Simulation summary

1. a-InGaO (In:Ga = 2:1), In atom (bonded to 6 O; 3.21 Å from the defect) at an O vacancy holding one H (charge -1; as H on metal; the missing O was bonded to 1 In and 2 Ga; nearest metals Ga at 1.7 Å, Ga at 1.9 Å, In at 1.9 Å, In at 3.2 Å and In at 3.3 Å): r2SCAN meta-GGA (remark: such values missed their lab check, which had only other elements; a learned potential made the glass; it may ionize in a larger cell; metals trap two of the electrons, and in HSE06 such forms are almost never as stable as charge +1) ¹¹⁵In NMR quadrupolar coupling parameter C_Q -195 MHz, asymmetry ηQ of the quadrupole coupling tensor 0.02
2. amorphous In-Ga-Zn-O (In:Ga:Zn = 10:1:1), In atom (bonded to 6 O; 2.83 Å from the defect) at an O vacancy holding two H (charge +2; as one H on metal and a hydroxyl; the missing O was bonded to 2 Ga and 1 Zn; nearest metals Ga at 1.8 Å, Zn at 1.9 Å, Ga at 2.8 Å, Ga at 3.2 Å and In at 3.5 Å): r2SCAN meta-GGA (remark: such values missed their lab check, which had only other elements; a learned potential made the glass) ¹¹⁵In NMR quadrupolar coupling parameter C_Q 270 MHz, asymmetry ηQ of the quadrupole coupling tensor 0.40
3. amorphous In-Ga-Zn-O (In:Ga:Zn = 1:1:2), In atom (bonded to 5 O; 3.51 Å from the defect) at interstitial H (charge +1; as a hydroxyl; nearest metals Zn at 2.3 Å, Zn at 2.4 Å, Ga at 2.8 Å, Zn at 3.1 Å and Ga at 3.2 Å): r2SCAN meta-GGA (remark: such values missed their lab check, which had only other elements; a learned potential made the glass) ¹¹⁵In NMR quadrupolar coupling parameter C_Q 107 MHz, asymmetry ηQ of the quadrupole coupling tensor 0.65
4. amorphous In-Ga-Zn-O (In:Ga:Zn = 3:2:1), In atom (bonded to 5 O; 2.68 Å from the defect) at interstitial H (charge -1; as H on metal; nearest metals In at 1.9 Å, In at 1.9 Å, Zn at 2.3 Å, In at 2.7 Å and Ga at 3.3 Å): LAK on r2SCAN geometries (remark: such values missed their lab check, which had only other elements; a learned potential made the glass; usually not the lowest form at this charge) ¹¹⁵In NMR quadrupolar coupling parameter C_Q 209 MHz
5. a-InZnO (In:Zn = 5:1), In atom (bonded to 6 O; 3.99 Å from the defect) at an O vacancy with one H 4.1 Å away (charge +1; as H on metal; the missing O was bonded to 4 In; the metals nearest to the vacant site are In at 2.2 Å, In at 2.3 Å, In at 2.5 Å, In at 2.7 Å and Zn at 2.9 Å): HSE06 on r2SCAN geometries (remark: such values missed their lab check, which had only other elements; a learned potential made the glass) ¹¹⁵In NMR quadrupolar coupling parameter C_Q -109 MHz
6. amorphous In-Zn oxide (In:Zn = 2:1), In atom (bonded to 5 O; 3.98 Å from the defect) at an O vacancy with one H 3.7 Å away (charge -1; as H on metal; the missing O was bonded to 1 In and 2 Zn; the metals nearest to the vacant site are Zn at 1.7 Å, In at 1.8 Å, Zn at 1.8 Å, Zn at 3.0 Å and In at 3.4 Å): r2SCAN meta-GGA (remark: such values missed their lab check, which had only other elements; a learned potential made the glass; it may ionize in a larger cell; metals trap two of the electrons, and in HSE06 such forms are almost never as stable as charge +1) ¹¹⁵In NMR quadrupolar coupling parameter C_Q -111 MHz, asymmetry ηQ of the quadrupole coupling tensor 0.71
7. amorphous In-Ga-Zn-O (In:Ga:Zn = 5:1:6), In atom (bonded to 6 O at 2.12 to 2.32 Å), melt-quench model no. 7, without defects: LAK on r2SCAN geometries (remark: such values missed their lab check, which had only other elements; a learned potential made the glass) ¹¹⁵In NMR quadrupolar coupling parameter C_Q 223 MHz
8. amorphous In-Ga-Zn-O (In:Ga:Zn = 3:1:1), In atom (bonded to 5 O; to 6 O without the defect; 2.65 Å from the defect) at an O vacancy (charge +2; the missing O was bonded to 4 In; nearest metals In at 2.2 Å, In at 2.5 Å, In at 2.6 Å, In at 2.7 Å and In at 3.1 Å): LAK on r2SCAN geometries (remark: such values missed their lab check, which had only other elements; a learned potential made the glass; the sign means little, as η is near 1) ¹¹⁵In NMR quadrupolar coupling parameter C_Q 203 MHz
9. amorphous In-Ga oxide (In:Ga = 1:1), In atom (bonded to 6 O; 3.56 Å from the defect) at interstitial H (charge -1; as a hydroxyl; nearest metals Ga at 2.3 Å, Ga at 2.5 Å, In at 2.5 Å, In at 3.2 Å and In at 3.2 Å): r2SCAN meta-GGA (remark: such values missed their lab check, which had only other elements; a learned potential made the glass; metals trap two of the electrons, and in HSE06 such forms are almost never as stable as charge +1; includes a lasting rearrangement of the glass) ¹¹⁵In NMR quadrupolar coupling parameter C_Q -287 MHz, asymmetry ηQ of the quadrupole coupling tensor 0.87